1. NaRbS [P4/nmm]: r²SCAN+rVV10 electrons per atom (filled shells, Rb 4p) 6.0, band centre from the valence band top (filled shells, Rb 4p) -10.64 eV, electrons per atom (filled shells, S 3p) 5.4, band centre from the valence band top (filled shells, S 3p) -0.59 eV
2. CePmO2I2 [P4mm]: r²SCAN+rVV10 effective density of valence states at 300 K 9.2e+20 per cm³, distance to the next valence band of its spin 2.42 eV, distance to the valence top of the other spin 2.45 eV
3. MgRuTh<sub>2</sub>Tl [P2<sub>1</sub>/m]: r2SCAN electrons per atom (filled shells, Th 6d) 2.8, band centre from the Fermi level (filled shells, Th 6d) -2.13 eV, electrons per atom (filled shells, Th 5f) 0.5, band centre from the Fermi level (filled shells, Th 5f) -1.71 eV, electrons per atom (filled shells, Ru 4d) 7.3, band centre from the Fermi level (filled shells, Ru 4d) -2.53 eV
4. Co<sub>4</sub>FeMn<sub>5</sub> [P4/mmm]: r2SCAN reflectance (450 nm) 53 %, reflectance (550 nm) 48 %, reflectance (633 nm) 48 %, reflectance (650 nm) 49 %